compound & space group & method & remark & ΔEf [eV atom⁻¹] \\
\hline
Hf2WRuN4 & Pmmm & PBE & doubtful & -0.69 \\
Ag2Au2SSe & Amm2 & PBE & - & 0.01 \\
SrCaHf2O6 & P4/mmm & PBE & doubtful & -3.32 \\
Co3Ni5Si3Ge & Pm & PET-OMat-S (machine-learned potential) & - & -0.44 \\
PbZnS2 & P3m1 & PBE & - & -0.54 \\
calcium indium nitride (Ca2InN) & Cmcm & r2SCAN & doubtful: it includes the strain energy of another functional's geometry & -0.85 \\
HfGeTi2O8 & P2 & PBE & - & -2.76 \\
gold rhenium oxide (AuReO4) & I41/a & PBEsol & doubtful: it relaxed to a cell whose proportions differ from the given one's by over 8% & -1.05 \\
Sn4S7Se & R3m & PBEsol & - & -0.42 \\
ZrTiSiGe & Pmmm & PBEsol & - & -0.59 \\
GeSc2SeTe3 & Imm2 & PBE & - & -0.89 \\
BaSrCr2O6 & Fm-3m & PBE & not the ground state; doubtful: it includes the strain energy of another functional's geometry & -2.45 \\